| Formula | Space group | System | Theory | Result |
|---|---|---|---|---|
| TaW3Mo4 | Pmmm | -1.5% biaxial strain in the (100) plane | hybrid DFT (HSE06) | density of states within about 0.2 eV of the Fermi level 0.407 states/eV per atom; mean in-plane stress, positive in tension -9.315 GPa |
| Sr2CdO3 | P-3m1 | - | mBEEF | formation energy -2.37 eV/atom |